Simulation summary

[PBEsol] K2 Mg1 O2 in Immm: frequency of the lowest Γ-point optical mode (negative values denote imaginary frequencies) = 82.27 cm^-1